BaZn₂Ge₂ (space group I4/mmm, #139) / r²SCAN / mean density of states in a window of roughly ±0.2 eV centred on EF: 0.177 states/eV per atom / direction-averaged Drude plasma frequency: 3.302 eV / bare in-plane plasma frequency ωp,ab: 3.562 eV / intraband plasma energy for polarisation parallel to the c axis: 2.708 eV / bulk resistivity × MFP, directional mean: 37.62 10⁻¹⁶ Ω m² / ab-plane ρ × λ: 34.03 10⁻¹⁶ Ω m²
MoPt2-type VPt₂, biaxially strained by -0.75% in the (010) plane / WC / mean density of states in a window of roughly ±0.2 eV centred on EF: 0.680 states/eV per atom / Fermi velocity averaged over the Fermi surface: 4.730 10⁵ m/s
ScAgZnAl (space group F-43m), on the lattice of ScCuZnAl / r²SCAN / mean density of states in a window of roughly ±0.2 eV centred on EF: 0.264 states/eV per atom / Fermi velocity averaged over the Fermi surface: 8.730 10⁵ m/s / direction-averaged Drude plasma frequency: 5.906 eV / bulk resistivity × MFP, directional mean: 12.22 10⁻¹⁶ Ω m²
Zr₂As (space group P4/nmm, #129) / r²SCAN / mean density of states in a window of roughly ±0.2 eV centred on EF: 0.552 states/eV per atom